DFT results

PBEsol+D3(BJ) run on BaSiTe3 (P-1), (100) surface, 5.6 Å film finished: CBM depth below vacuum = 3.60 eV